With PBEsol ΔSCF on r2SCAN+rVV10 geometries, we obtain for a Cu atom (in C5H12CuNO; bonded to O and N, and to 2 O of the surface) of the adsorbed product of the step O-H* + Cu(dmap)2 → O-Cu(dmap)* + Hdmap (dmap = 1-dimethylamino-2-propoxo) on α-cristobalite SiO₂(101) surface with 4.9 single silanol groups per nm² (coverage 0.61 per nm²) (remark: not checked against measurements; the product may have lower forms; about the mean of a spin-split line; less sure for a transition metal in a compound) a core-level Cu 2p3/2 binding-energy shift (relative to Cu bonded to 2 O and 2 C in gaseous Cu(hfac)(vtms)) of -0.21 eV.
With HSE06 ΔSCF on r2SCAN+rVV10 geometries, we obtain for a surface Cu atom (bonded to 2 O; 0.6 Å below the adsorbate-free surface's top heavy atom) beside reacted 1,3-dimethylimidazol-2-ylidene (turned into C5H8N2O (with O from the slab, with no bond to the surface)) on bare Cu2O(111) (coverage 0.81 per nm²) (remark: its lab check passed, but had no case like this; another termination may be more stable; the surface is metastable, as it has a lower form; includes a rearrangement of the slab; other products may be lower; less sure for a transition metal in a compound) a copper 2p3/2 core-electron binding energy shift (ΔCEBE) from the same level in the substrate of 0.20 eV.